Relaxed structures from a DFT study of these cases:
- N on O's site with added F near the interface of amorphous SiO2 on amorphous InGaZnO4 (model 2)
- N on O's site near the interface of amorphous SiO2 on amorphous InGaZnO4 (model 2)

They can include metastable forms and reference structures, such as a clean host or a free molecule. Learned potentials proposed many of the starting structures, and made any amorphous part.

A periodic cell (FGa20In20NO149Si35Zn20, charge +4), relaxed in r2SCAN:
246
Lattice="11 0 0 0 11 0 0 0 26.7144" pbc="T T T"
In 10.974 9.084 0.024
In 8.299 5.783 0.075
O 1.337 6.951 0.064
Zn 8.988 1.145 0.19
O 7.009 1.438 0.172
Zn 10.683 3.462 0.567
O 7.247 3.939 0.595
O 6.576 6.902 0.717
Zn 5.857 0.157 0.899
O 6.739 9.463 0.889
O 9.713 10.546 0.966
Ga 2.54 10.551 1.048
Zn 2.872 7.7 1.081
O 9.853 7.801 1.286
Zn 2.364 2.614 1.689
Zn 0.064 6.304 1.653
O 4.217 0.01 1.778
O 3.878 6.323 1.821
O 1.574 9.102 1.782
O 9.594 2.417 1.875
O 0.978 4.187 1.944
O 1.584 0.877 2.086
O 9.126 5.38 2.087
In 8.495 9.181 2.164
Zn 10.523 0.686 2.416
In 7.93 3.478 2.633
In 5.704 6.689 2.641
O 3.398 3.362 3.086
O 6.585 2.023 3.306
In 2.776 5.332 3.306
O 1.145 6.721 3.292
O 7.468 7.705 3.397
Ga 4.531 10.235 3.448
O 8.926 10.749 3.495
Ga 1.643 8.495 3.583
In 0.069 3.485 3.681
O 6.805 5.113 3.659
Ga 8.543 6.124 3.7
O 3.531 8.718 3.812
O 6.306 10.177 3.861
Zn 4.812 2.421 3.967
Zn 1.899 0.67 4.086
Ga 7.37 0.665 4.294
O 0.237 1.568 4.337
O 3.798 0.65 4.41
O 9.254 4.05 4.42
O 4.424 6.242 4.529
O 0.89 9.87 4.577
Zn 10.062 0.017 5.099
O 1.585 4.546 5.162
O 9.432 6.73 5.219
Zn 6.791 8.686 5.224
Ga 5.823 5.152 5.361
O 8.611 1.31 5.532
Ga 3.816 7.726 5.631
O 4.708 3.623 5.662
O 1.858 7.702 5.764
In 0.371 6.194 6.044
Ga 2.887 3.554 6.126
O 6.637 6.774 6.066
O 6.117 1.06 6.246
O 5.004 9.066 6.16
O 8.239 9.568 6.254
In 4.294 0.12 6.408
In 9.156 3.115 6.415
Ga 1.07 9.37 6.437
O 2.557 1.766 6.52
O 7.248 4.328 6.49
Ga 8.288 5.988 6.614
O 10.925 10.84 6.867
Zn 7.774 0.295 7.14
O 9.854 5.085 7.2
O 4.1 6.635 7.218
O 2.601 10.067 7.207
Ga 0.934 1.266 7.342
Zn 6.27 2.746 7.29
O 10.957 2.788 7.52
O 10.835 8.301 7.593
Ga 9.005 8.753 7.676
O 2.986 3.994 7.947
Zn 5.844 7.124 7.946
O 8.11 2.017 8.06
O 8.184 7.125 8.167
Ga 3.008 5.797 8.337
O 1.198 6.057 8.255
O 4.476 0.727 8.615
Zn 0.127 4.389 8.606
Zn 3.16 2.232 8.727
O 8.219 9.828 8.996
In 3.501 9.871 9.045
O 1.587 1.073 9.118
Ga 0.623 7.691 9.207
O 6.128 3.016 9.354
O 6.381 5.808 9.442
O 5.093 8.412 9.418
O 2.393 8.146 9.643
Ga 8.238 5.998 9.719
Ga 8.157 2.547 9.814
F 10.208 6.51 9.765
O 8.868 4.262 10.223
O 3.682 5.686 10.161
Zn 9.574 10.548 10.197
O 9.71 1.467 10.295
Ga 5.378 4.488 10.264
Ga 0.508 1.811 10.385
In 5.238 1.371 10.482
O 0.861 3.659 10.537
In 6.903 8.926 10.491
O 3.853 3.058 10.634
O 10.933 9.01 10.569
Ga 3.975 7.528 10.784
O 3.433 10.588 11.042
Ga 2.552 4.316 11.108
O 8.163 7.146 11.208
O 1.155 6.161 11.35
O 5.984 10.668 11.374
O 7.266 2.051 11.501
In 1.589 9.87 11.649
O 8.51 9.814 11.744
Zn 10.008 4.174 11.791
O 0.919 0.941 11.951
N 0.185 5.831 12.037
O 5.566 7.991 12.007
O 5.809 4.73 12.108
O 2.991 8.154 12.291
In 9.726 8.281 12.368
In 7.521 0.33 12.713
O 2.835 4.969 12.777
In 6.895 6.483 12.81
In 4.449 9.781 12.824
Zn 7.085 3.395 12.864
O 0.03 6.479 13.104
O 0.416 9.153 13.346
O 8.425 4.745 13.388
Zn 2.321 6.777 13.457
O 10.54 3.457 13.644
O 9.153 0.795 13.836
In 0.895 1.865 13.752
O 2.587 10.505 13.762
In 4.396 4.383 13.929
O 8.429 7.558 13.891
O 5.778 0.027 14.015
O 5.683 2.67 14.084
O 5.535 6.161 14.423
O 2.578 2.772 14.469
Si 1.315 9.864 14.52
Si 9.384 4.151 14.621
O 0.346 0.145 15.008
Si 5.611 1.306 15.034
Si 9.662 0.059 15.163
O 2.334 6.451 15.287
O 9.075 9.578 15.308
O 8.419 3.104 15.38
Si 8.323 8.151 15.412
O 4.177 8.24 15.551
Si 5.431 7.215 15.692
O 6.729 8.176 15.711
O 9.987 5.093 15.787
O 1.625 8.97 15.792
O 4.234 1.311 15.87
Si 3.194 2.545 15.948
O 6.815 1.25 16.091
O 4.077 3.965 16.135
Si 2.681 7.768 16.13
O 9.374 0.904 16.482
Si 8.182 1.981 16.54
O 9.033 7.325 16.567
O 2.084 2.321 17.04
O 5.246 6.241 16.963
Si 9.523 5.905 17.155
Si 4.77 4.772 17.436
O 2.752 7.633 17.711
O 6.033 3.906 17.889
O 8.3 5.168 17.905
O 8.198 2.56 18.022
O 10.668 6.181 18.24
O 0.389 0.861 18.324
Si 1.635 1.885 18.536
Si 7.511 3.918 18.567
O 3.678 4.828 18.592
O 2.841 1.125 19.317
O 1.178 3.232 19.276
Si 2.674 7.966 19.294
O 9.835 9.783 19.324
Si 10.745 0.107 19.608
O 3.114 9.487 19.577
Si 10.936 6.611 19.802
O 1.186 7.626 19.801
Si 3.819 5.392 20.131
O 3.671 6.989 20.089
O 7.474 3.891 20.166
Si 2.619 10.839 20.313
O 9.829 1.164 20.436
O 9.739 7.448 20.505
O 1.027 10.722 20.54
O 0.186 5.239 20.636
Si 1.229 3.999 20.7
O 5.282 5.122 20.675
Si 9.302 8.995 20.68
O 2.697 4.623 20.983
O 7.712 9.027 21.019
Si 6.516 4.396 21.384
O 3.337 0.082 21.73
O 0.958 2.875 21.828
Si 9.352 0.594 21.882
O 9.855 10 21.891
O 7.735 0.517 21.982
O 5.591 9.874 22.213
Si 7.186 9.989 22.238
O 5.92 3.166 22.257
O 7.295 5.46 22.281
Si 4.385 10.698 22.887
O 9.998 1.533 23.024
Si 0.428 2.274 23.215
O 8.801 7.366 23.401
O 9.565 4.945 23.464
Si 8.211 5.855 23.54
O 5.021 1.02 23.576
Si 5.386 2.586 23.649
O 7.751 9.672 23.738
O 1.366 1.216 24.04
O 3.705 9.792 24.052
O 3.994 3.289 24.189
O 0.453 3.476 24.296
O 0.896 6.003 24.377
Si 8.813 8.636 24.395
Si 10.732 4.885 24.543
O 6.517 2.873 24.792
O 10.25 9.17 24.838
O 7.471 5.628 24.933
O 3.162 7.303 24.885
Si 3.952 8.692 25.198
O 5.543 8.398 25.36
Si 2.056 6.273 25.463
Si 1.171 1.25 25.65
Si 3.491 3.439 25.708
O 8.117 8.144 25.825
O 2.784 4.872 25.93
O 10.19 4.933 26.111
O 10.751 1.808 26.21
O 2.381 2.3 26.276
O 1.449 10.775 26.259
Si 6.389 2.904 26.403
Si 6.652 8.248 26.505
O 4.769 3.108 26.703
O 3.514 9.181 26.683

A periodic cell (FGa20In20NO149Si35Zn20, charge +2), relaxed in r2SCAN:
246
Lattice="11 0 0 0 11 0 0 0 26.7144" pbc="T T T"
In 10.98 9.052 0.031
O 6.998 1.451 0.146
In 8.341 5.847 0.141
O 1.339 6.967 0.057
Zn 8.982 1.104 0.221
Zn 10.631 3.427 0.603
O 7.238 3.968 0.599
O 6.576 6.941 0.717
O 6.743 9.501 0.897
Zn 5.873 0.213 0.981
O 9.728 10.499 0.986
Zn 2.851 7.696 1.138
Ga 2.518 10.543 1.077
O 9.778 7.708 1.185
Zn 2.299 2.596 1.714
Zn 0.049 6.266 1.657
O 9.508 2.343 1.816
O 3.887 6.297 1.795
O 1.53 9.093 1.794
O 4.214 10.968 1.783
O 0.917 4.142 1.974
O 1.582 0.854 2.111
O 9.135 5.336 2.118
In 8.486 9.143 2.175
Zn 10.502 0.674 2.466
In 7.911 3.431 2.635
In 5.703 6.661 2.645
O 3.402 3.364 3.031
O 1.167 6.713 3.22
O 6.566 1.948 3.273
In 2.784 5.324 3.312
O 7.486 7.65 3.388
Ga 4.53 10.193 3.461
O 8.909 10.702 3.508
O 6.782 5.061 3.646
Ga 1.627 8.478 3.627
Ga 8.529 6.052 3.74
In 0.091 3.511 3.795
O 3.523 8.678 3.765
O 6.313 10.124 3.843
Zn 4.79 2.39 3.93
Zn 1.88 0.676 4.176
Ga 7.34 0.622 4.333
O 0.167 1.535 4.274
O 3.811 0.623 4.39
O 9.207 4.003 4.421
O 4.416 6.222 4.502
O 0.875 9.858 4.612
Zn 10.028 10.941 5.134
O 1.566 4.54 5.158
O 9.428 6.676 5.242
Zn 6.793 8.654 5.248
Ga 5.786 5.102 5.361
O 8.594 1.258 5.551
O 4.658 3.578 5.586
Ga 3.814 7.703 5.625
O 1.854 7.683 5.704
O 6.618 6.728 6.01
Ga 2.855 3.482 6.109
O 4.983 9.067 6.109
In 0.342 6.208 6.171
O 6.117 1.01 6.259
O 2.435 1.693 6.331
O 8.271 9.517 6.25
In 4.254 0.139 6.419
In 9.1 3.071 6.442
O 7.184 4.275 6.498
Ga 1.055 9.316 6.496
Ga 8.238 5.947 6.629
O 10.896 10.782 6.902
Zn 7.779 0.23 7.191
O 9.778 5.031 7.237
O 4.117 6.592 7.171
O 2.597 10.043 7.197
Ga 0.913 1.227 7.343
Zn 6.243 2.682 7.372
O 10.954 2.768 7.425
O 10.868 8.188 7.621
Ga 9.046 8.692 7.685
O 3.062 3.919 7.9
Zn 5.834 7.103 7.965
O 8.078 1.98 8.086
O 8.078 7.125 8.138
O 1.228 5.973 8.172
Ga 3.043 5.728 8.299
O 4.397 0.779 8.605
Zn 0.082 4.333 8.626
Zn 3.057 2.307 8.954
O 8.243 9.802 8.972
In 3.51 9.885 9.048
O 1.548 1.041 9.108
O 6.081 2.952 9.408
O 6.339 5.715 9.385
Ga 0.688 7.489 9.397
O 5.127 8.421 9.403
F 10.063 6.446 9.6
O 2.468 8.141 9.577
Ga 8.168 5.936 9.687
Ga 8.123 2.485 9.861
O 3.73 5.704 10.093
O 8.786 4.209 10.226
Zn 9.618 10.456 10.2
O 9.678 1.382 10.273
O 0.916 3.594 10.309
Ga 5.305 4.454 10.296
Ga 0.453 1.806 10.384
In 5.141 1.352 10.541
In 6.926 8.886 10.487
O 10.985 8.987 10.55
O 3.781 3.135 10.713
Ga 3.936 7.521 10.773
O 1.196 6.172 10.889
O 3.447 10.666 11.044
Ga 2.341 4.574 11.129
O 8.132 7.077 11.185
O 6.005 10.638 11.348
O 7.258 2.011 11.542
In 1.591 9.893 11.66
Zn 9.859 4.483 11.814
O 8.556 9.705 11.757
O 0.917 0.961 11.946
N 0.364 5.617 11.932
O 5.545 7.981 12.004
O 5.861 4.729 12.115
In 9.828 8.139 12.347
O 2.963 8.217 12.278
In 7.554 0.257 12.675
O 2.975 5.176 12.728
In 6.892 6.505 12.813
In 4.446 9.775 12.814
Zn 7.12 3.381 12.867
O 0.191 6.621 12.885
O 8.47 4.727 13.412
Zn 2.093 6.795 13.438
O 0.437 9.242 13.383
In 0.958 1.914 13.729
O 10.56 3.411 13.748
O 2.617 10.602 13.782
O 9.1 0.785 13.872
In 4.424 4.429 13.874
O 8.435 7.55 13.907
O 5.776 0.047 13.992
O 5.699 2.701 14.094
O 2.625 2.865 14.456
O 5.592 6.179 14.461
Si 1.346 9.947 14.531
Si 9.419 4.124 14.661
O 0.359 0.22 15.029
Si 5.618 1.323 15.009
Si 9.679 0.067 15.172
O 2.34 6.526 15.296
O 8.398 3.139 15.442
Si 8.35 8.158 15.412
O 9.146 9.566 15.356
O 4.219 8.287 15.556
Si 5.467 7.258 15.697
O 6.758 8.231 15.732
O 10.005 5.091 15.824
O 1.686 9.072 15.817
O 4.242 1.351 15.857
Si 3.236 2.611 15.929
O 6.802 1.248 16.097
O 4.122 4.018 16.141
Si 2.712 7.833 16.114
O 9.362 0.903 16.501
Si 8.166 1.975 16.552
O 9.01 7.314 16.596
O 2.133 2.389 17.039
O 5.281 6.3 16.991
Si 9.54 5.91 17.171
Si 4.801 4.826 17.433
O 2.79 7.695 17.708
O 6.051 3.959 17.92
O 8.362 5.15 17.975
O 8.165 2.533 18.051
O 10.698 6.22 18.244
O 0.432 0.909 18.311
Si 1.678 1.936 18.52
Si 7.527 3.914 18.592
O 3.708 4.875 18.598
O 2.872 1.169 19.32
O 1.208 3.268 19.285
Si 2.705 8.008 19.283
O 9.869 9.826 19.307
Si 10.776 0.155 19.585
O 3.14 9.528 19.59
Si 10.968 6.649 19.797
O 1.219 7.664 19.803
Si 3.847 5.437 20.13
O 3.698 7.035 20.094
O 7.475 3.884 20.198
Si 2.643 10.884 20.313
O 9.851 1.206 20.412
O 9.771 7.493 20.502
O 1.049 10.772 20.532
O 0.216 5.28 20.642
Si 1.258 4.038 20.706
O 5.304 5.169 20.697
Si 9.329 9.039 20.659
O 2.724 4.667 20.986
O 7.736 9.073 20.991
Si 6.514 4.4 21.406
O 3.355 0.117 21.737
O 0.989 2.913 21.837
O 7.751 0.558 21.947
Si 9.369 0.637 21.855
O 9.876 10.046 21.87
O 5.609 9.908 22.204
Si 7.206 10.029 22.215
O 5.881 3.17 22.254
O 7.291 5.435 22.337
Si 4.397 10.712 22.897
O 10.01 1.574 22.998
Si 0.447 2.297 23.217
O 8.773 7.387 23.393
O 9.578 4.968 23.487
O 5.033 1.027 23.598
Si 8.22 5.868 23.579
Si 5.372 2.602 23.662
O 7.785 9.72 23.706
O 1.366 1.222 24.037
O 3.707 9.793 24.044
O 3.974 3.289 24.197
O 0.464 3.488 24.303
O 0.9 6.01 24.384
Si 8.811 8.661 24.388
Si 10.741 4.891 24.574
O 6.511 2.917 24.785
O 10.262 9.157 24.831
O 3.168 7.303 24.863
O 7.516 5.66 24.989
Si 3.934 8.699 25.208
O 5.528 8.432 25.369
Si 2.063 6.285 25.468
Si 1.164 1.248 25.654
Si 3.48 3.441 25.724
O 8.088 8.213 25.803
O 2.784 4.881 25.934
O 10.206 4.925 26.137
O 10.738 1.795 26.193
O 2.368 2.306 26.276
O 1.452 10.776 26.259
Si 6.394 2.93 26.404
Si 6.641 8.291 26.514
O 4.769 3.114 26.698
O 3.467 9.16 26.685

A periodic cell (FGa20In20NO149Si35Zn20, net moment 2 μB), relaxed in r2SCAN:
246
Lattice="11 0 0 0 11 0 0 0 26.7144" pbc="T T T"
In 8.385 5.752 0.065
In 10.994 9.05 0.087
Zn 9.021 1.176 0.248
O 6.983 1.436 0.167
O 3.533 9.062 0.171
O 7.25 3.93 0.529
Zn 10.743 3.524 0.608
O 6.706 6.885 0.733
O 6.817 9.469 0.905
Zn 5.896 0.142 0.971
O 9.737 10.572 1.032
Ga 2.555 10.523 1.133
Zn 2.665 7.57 1.248
O 9.745 7.853 1.33
Zn 2.381 2.542 1.722
O 3.965 6.241 1.669
O 4.24 0.065 1.811
O 9.557 2.428 1.798
O 1.438 9.188 1.832
O 1.045 4.068 2.003
O 9.086 5.335 2.078
O 1.645 0.853 2.197
Zn 10.715 6.575 2.345
In 8.489 9.254 2.294
Zn 10.59 0.749 2.451
In 7.904 3.448 2.589
In 5.729 6.656 2.58
O 1.501 6.839 2.935
O 3.556 3.321 2.962
In 2.845 5.238 3.158
O 6.634 2.018 3.4
O 7.481 7.651 3.442
Ga 4.583 10.269 3.477
O 6.771 5.076 3.633
O 8.947 10.855 3.585
Ga 1.629 8.598 3.65
O 3.542 8.766 3.683
O 6.393 10.202 3.742
In 0.059 3.614 3.768
Ga 8.505 5.995 3.827
Zn 4.836 2.393 4.011
Zn 1.925 0.855 4.312
O 0.147 1.647 4.252
O 9.159 4.075 4.41
O 4.459 6.252 4.383
O 10.087 6.751 4.395
O 3.881 0.625 4.522
Ga 7.364 0.681 4.473
O 0.892 10.026 4.636
O 1.567 4.631 5.036
Zn 6.926 8.687 5.106
Zn 10.106 0.092 5.163
Ga 5.751 5.161 5.328
Ga 3.742 7.716 5.416
O 1.822 7.804 5.518
O 4.603 3.631 5.595
O 8.681 1.352 5.712
O 5.05 9.022 5.917
Ga 2.783 3.609 6.095
In 0.28 6.324 6.069
O 6.706 6.765 6.084
O 8.34 9.578 6.107
O 6.221 0.956 6.215
O 2.295 1.82 6.236
O 7.058 4.25 6.403
In 4.354 0.035 6.524
In 9.063 3.306 6.457
Ga 1.096 9.492 6.482
O 10.993 0.008 6.935
O 4.076 6.643 6.957
O 9.563 5.358 7.071
Zn 6.132 2.713 7.215
Zn 7.893 0.387 7.33
Ga 7.773 5.855 7.314
O 2.707 9.888 7.259
Ga 0.858 1.552 7.427
O 10.881 8.336 7.45
Zn 5.612 7.766 7.456
O 10.857 3.087 7.563
Ga 9.053 8.839 7.607
O 2.893 4.056 7.863
O 1.222 6.098 7.974
O 7.964 2.273 8.137
Ga 3.057 5.908 8.267
O 8.202 7.428 8.414
O 4.416 0.645 8.583
Zn 0.02 4.667 8.829
O 8.365 10.134 8.794
Zn 3.356 2.459 8.861
O 5.451 8.845 8.947
O 5.408 3.051 8.975
O 7.182 5.263 9.012
O 1.67 1.406 9.082
Ga 0.677 7.701 9.18
In 3.543 9.705 9.174
O 2.583 7.751 9.526
O 4.206 5.765 9.728
Ga 8.523 2.605 9.867
Ga 5.671 4.647 9.89
Ga 8.689 6.061 9.877
O 10.517 6.452 9.875
O 9.925 1.425 10.127
Zn 9.792 10.501 10.081
O 0.321 9.305 10.203
O 9.303 4.235 10.311
In 6.981 8.866 10.33
In 5.25 1.285 10.488
Ga 0.64 1.971 10.488
O 3.721 2.704 10.816
O 0.986 3.794 10.762
O 3.442 10.601 11.041
O 7.248 2.05 11.093
Ga 3.718 7.06 11.072
O 7.999 7.117 11.223
O 6.041 10.543 11.356
Ga 2.657 3.917 11.648
O 8.661 9.722 11.562
O 6.016 4.758 11.666
O 5.358 7.851 11.682
In 1.538 10.061 11.765
Zn 10.436 4.588 11.947
O 0.889 1.076 12.061
O 3.063 5.663 12.187
O 2.754 8.251 12.267
In 7.607 0.382 12.458
In 9.598 8.05 12.454
N 10.852 6.354 12.584
In 4.413 9.594 12.722
In 6.698 6.389 12.794
Zn 6.708 3.391 12.854
Zn 1.565 6.957 13.157
O 0.273 9.127 13.335
O 6.15 1.653 13.444
O 2.479 3.465 13.406
O 8.091 4.745 13.518
O 10.298 3.426 13.634
O 9.01 0.679 13.847
O 2.419 10.486 13.805
In 0.933 2.076 13.873
O 8.098 7.609 13.932
In 3.638 5.048 14.234
F 5.442 4.084 14.28
O 5.19 6.688 14.265
O 5.482 10.372 14.276
Si 1.128 9.87 14.528
Si 9.121 4.066 14.588
Si 5.535 0.914 14.77
O 2.294 6.536 15.025
O 0.17 0.083 15.068
O 4.115 1.552 15.231
Si 9.529 10.992 15.181
O 8.216 3.005 15.414
O 8.989 9.496 15.395
Si 8.135 8.141 15.467
O 1.578 2.412 15.733
Si 5.26 7.398 15.724
O 9.809 4.99 15.761
O 3.989 8.39 15.843
O 1.382 8.882 15.773
O 6.553 1.088 16.038
O 6.604 8.229 15.989
Si 3.102 2.404 16.147
Si 2.505 7.769 16.086
O 3.691 3.994 16.228
O 9.151 0.809 16.512
Si 7.912 1.839 16.489
O 8.885 7.232 16.55
O 5.042 6.188 16.802
Si 9.363 5.804 17.099
Si 4.576 4.762 17.392
O 3.125 1.889 17.671
O 2.429 7.429 17.657
O 5.84 3.897 17.829
O 8.169 5.055 17.89
O 7.882 2.412 17.997
O 10.512 6.096 18.201
O 0.708 0.762 18.44
Si 7.313 3.829 18.493
O 3.63 4.896 18.672
Si 1.992 1.743 18.799
Si 2.497 7.894 19.206
O 1.39 3.17 19.269
O 9.842 9.747 19.294
O 2.902 9.442 19.431
Si 10.822 0.033 19.596
Si 10.806 6.506 19.748
O 1.061 7.513 19.821
O 2.862 1.059 19.99
O 7.289 3.872 20.105
O 3.586 7.069 20.055
Si 3.773 5.479 20.175
O 9.883 1.112 20.384
O 0.101 5.114 20.548
O 9.63 7.388 20.462
Si 2.521 10.58 20.532
Si 9.261 8.96 20.635
Si 1.251 3.97 20.67
O 0.924 10.507 20.676
O 5.227 5.292 20.785
O 2.64 4.727 21.045
O 7.67 9.036 21
Si 6.465 4.462 21.368
Si 9.378 0.567 21.833
O 0.988 2.835 21.797
O 9.794 9.95 21.873
O 7.757 0.526 21.955
O 3.181 10.428 21.973
O 7.367 5.462 22.232
O 5.852 3.26 22.258
Si 7.225 9.997 22.262
O 5.636 9.864 22.359
O 10.042 1.494 22.975
Si 4.373 10.603 23.025
Si 0.466 2.247 23.196
O 4.826 1.112 23.364
O 9.633 4.969 23.399
O 8.839 7.385 23.381
Si 8.271 5.86 23.506
Si 5.286 2.63 23.611
O 7.824 9.699 23.75
O 1.39 1.203 24.049
O 3.944 3.377 24.196
O 0.489 3.472 24.24
O 0.947 6.009 24.293
Si 8.877 8.646 24.399
O 3.87 9.928 24.398
Si 10.79 4.888 24.497
O 6.442 2.788 24.754
O 3.219 7.356 24.835
O 7.548 5.602 24.9
O 10.302 9.181 24.866
Si 2.053 6.382 25.414
Si 4.001 8.671 25.393
O 5.587 8.339 25.464
Si 1.21 1.266 25.673
Si 3.461 3.531 25.728
O 8.174 8.132 25.803
O 2.746 4.963 25.937
O 10.235 4.91 26.046
O 10.789 1.833 26.21
O 2.385 2.363 26.269
O 1.532 10.813 26.299
Si 6.364 2.892 26.374
O 1.296 7.159 26.614
Si 6.748 8.237 26.551
O 4.762 3.181 26.679

A periodic cell (FGa20In20NO149Si35Zn20, charge -2), relaxed in r2SCAN:
246
Lattice="11 0 0 0 11 0 0 0 26.7144" pbc="T T T"
In 8.399 5.824 0.094
In 0.036 9.04 0.072
Zn 9.036 1.144 0.247
O 7.019 1.456 0.199
O 3.517 9.056 0.17
O 7.244 3.975 0.522
Zn 10.716 3.522 0.616
O 6.712 6.974 0.738
O 6.863 9.569 0.937
O 9.788 10.542 1.002
Ga 2.584 10.526 1.14
Zn 2.679 7.564 1.264
O 9.756 7.79 1.259
Zn 6.091 0.325 1.435
Zn 2.352 2.533 1.741
O 3.977 6.226 1.656
O 4.259 0.039 1.848
O 9.54 2.405 1.781
O 1.448 9.181 1.825
O 1.02 4.056 2.007
O 9.083 5.321 2.071
O 1.642 0.84 2.18
Zn 10.722 6.538 2.339
In 8.54 9.209 2.272
Zn 10.581 0.722 2.464
In 7.891 3.43 2.572
In 5.733 6.648 2.577
O 3.609 3.332 2.866
O 1.511 6.82 2.907
O 6.585 1.895 3.228
In 2.862 5.223 3.168
O 7.497 7.629 3.429
Ga 4.539 10.235 3.518
O 8.931 10.818 3.538
O 6.758 5.043 3.61
Ga 1.624 8.572 3.653
O 3.534 8.719 3.671
O 6.364 10.209 3.706
In 0.052 3.605 3.793
Ga 8.503 5.961 3.839
Zn 4.806 2.361 3.988
O 0.138 1.631 4.228
Zn 1.899 0.829 4.34
O 9.13 4.06 4.382
O 4.459 6.248 4.37
O 10.102 6.729 4.357
O 3.857 0.614 4.538
Ga 7.357 0.666 4.466
O 0.904 10.007 4.623
O 1.573 4.614 5.013
Zn 6.931 8.676 5.084
Zn 10.062 0.084 5.17
Ga 5.729 5.137 5.322
Ga 3.742 7.702 5.427
O 4.556 3.629 5.512
O 1.823 7.776 5.501
O 8.642 1.396 5.636
O 5.055 9.021 5.887
O 6.705 6.747 6.029
Ga 2.772 3.596 6.109
In 0.265 6.331 6.076
O 8.349 9.587 6.058
O 6.202 0.96 6.2
O 2.274 1.811 6.238
O 7.021 4.227 6.393
In 4.348 0.038 6.548
In 9.056 3.289 6.465
Ga 1.081 9.497 6.476
O 10.988 0.007 6.929
O 9.534 5.356 6.981
O 4.104 6.635 6.952
O 2.708 9.847 7.242
Zn 7.904 0.415 7.313
Zn 6.181 2.688 7.291
Ga 7.76 5.845 7.284
Ga 0.844 1.547 7.447
Zn 5.649 7.765 7.446
O 10.86 8.319 7.4
O 10.889 3.118 7.529
Ga 9.03 8.837 7.577
O 2.919 4.064 7.859
O 1.241 6.097 7.95
O 8.048 2.266 8.135
Ga 3.073 5.916 8.273
O 8.14 7.435 8.349
O 4.399 0.621 8.588
O 8.367 10.134 8.76
Zn 3.329 2.47 8.898
Zn 0.051 4.649 8.854
O 5.444 8.839 8.937
O 5.412 3.026 9.008
O 7.186 5.239 8.978
O 1.645 1.391 9.094
Ga 0.666 7.689 9.161
In 3.53 9.691 9.177
O 2.578 7.722 9.519
O 4.237 5.778 9.72
O 10.466 6.432 9.746
Ga 8.541 2.597 9.876
Ga 5.677 4.624 9.882
Ga 8.662 6.032 9.87
O 0.347 9.317 10.132
Zn 9.785 10.478 10.063
O 9.929 1.403 10.156
O 9.307 4.23 10.32
In 6.959 8.864 10.341
In 5.258 1.319 10.474
Ga 0.639 1.962 10.517
O 0.988 3.794 10.745
O 3.678 2.646 10.866
O 3.407 10.562 11.044
O 7.269 2.044 11.107
Ga 3.704 7.05 11.082
O 7.955 7.102 11.187
O 6.02 10.559 11.35
O 8.659 9.691 11.541
Ga 2.649 3.883 11.673
O 6.05 4.754 11.653
O 5.334 7.859 11.696
In 1.508 10.045 11.762
Zn 10.477 4.716 11.933
O 0.9 1.078 12.093
O 3.086 5.633 12.173
O 2.725 8.221 12.286
In 7.621 0.359 12.439
In 9.62 7.978 12.449
In 4.378 9.595 12.73
In 6.687 6.398 12.795
Zn 6.71 3.394 12.862
N 10.738 6.325 12.851
Zn 1.471 6.922 13.091
O 0.231 9.23 13.318
O 2.417 3.494 13.441
O 6.191 1.647 13.466
O 10.23 3.373 13.625
O 8.025 4.767 13.604
O 2.438 10.474 13.826
O 8.972 0.605 13.891
In 0.887 2.104 13.897
O 7.994 7.722 13.901
F 5.37 4.065 14.237
In 3.596 5.079 14.224
O 5.19 6.69 14.295
O 5.468 10.368 14.279
Si 1.123 9.883 14.523
Si 9.114 4.067 14.594
Si 5.55 0.905 14.77
O 0.175 0.088 15.114
O 2.305 6.518 15.069
O 4.134 1.562 15.23
Si 9.535 10.956 15.219
O 8.202 3.001 15.44
Si 8.102 8.143 15.456
O 9.024 9.458 15.501
Si 5.251 7.417 15.74
O 1.587 2.393 15.761
O 9.842 4.907 15.814
O 1.363 8.872 15.76
O 3.977 8.405 15.871
O 6.586 8.258 16.031
O 6.55 1.064 16.06
Si 3.117 2.41 16.137
Si 2.492 7.768 16.08
O 3.699 4 16.239
O 9.152 0.8 16.54
Si 7.909 1.825 16.494
O 8.81 7.144 16.492
O 5.042 6.212 16.837
Si 9.37 5.775 17.091
Si 4.587 4.772 17.387
O 3.158 1.898 17.672
O 2.41 7.449 17.666
O 5.861 3.919 17.823
O 7.865 2.386 18.017
O 8.224 5.028 17.959
O 10.516 6.16 18.182
O 0.728 0.773 18.431
Si 7.322 3.815 18.503
O 3.656 4.886 18.688
Si 2.012 1.759 18.78
Si 2.501 7.905 19.204
O 1.4 3.18 19.261
O 9.855 9.764 19.286
O 2.911 9.454 19.436
Si 10.835 0.051 19.581
Si 10.81 6.53 19.732
O 1.073 7.525 19.848
O 2.87 1.078 19.986
O 3.597 7.079 20.049
O 7.266 3.859 20.12
Si 3.78 5.489 20.18
O 9.896 1.133 20.365
O 0.093 5.124 20.518
O 9.637 7.409 20.461
Si 2.53 10.599 20.526
Si 9.269 8.98 20.626
Si 1.248 3.986 20.657
O 0.933 10.527 20.671
O 5.218 5.302 20.83
O 2.629 4.751 21.042
O 7.677 9.06 20.991
Si 6.463 4.461 21.387
Si 9.381 0.591 21.812
O 0.982 2.855 21.789
O 7.758 0.551 21.918
O 9.8 9.976 21.857
O 3.199 10.451 21.962
O 5.86 3.253 22.274
O 7.374 5.454 22.251
Si 7.236 10.024 22.253
O 5.649 9.87 22.364
O 10.037 1.516 22.958
Si 4.379 10.604 23.03
Si 0.464 2.265 23.192
O 4.844 1.107 23.377
O 9.658 5.034 23.401
O 8.797 7.43 23.369
Si 8.277 5.891 23.518
Si 5.306 2.624 23.633
O 7.857 9.762 23.735
O 1.387 1.217 24.038
O 3.963 3.373 24.204
O 0.476 3.489 24.231
O 0.988 6.008 24.29
Si 8.881 8.684 24.398
O 3.841 9.916 24.376
Si 10.805 4.915 24.508
O 6.469 2.782 24.764
O 3.275 7.345 24.84
O 10.331 9.165 24.842
O 7.574 5.638 24.92
Si 2.096 6.381 25.414
Si 4.014 8.688 25.404
O 5.609 8.427 25.477
Si 1.221 1.268 25.67
Si 3.482 3.522 25.741
O 8.168 8.213 25.802
O 2.775 4.96 25.937
O 10.245 4.93 26.048
O 10.797 1.833 26.194
O 2.39 2.366 26.255
O 1.561 10.817 26.285
Si 6.39 2.892 26.39
O 1.327 7.161 26.597
Si 6.758 8.349 26.584
O 4.783 3.168 26.676
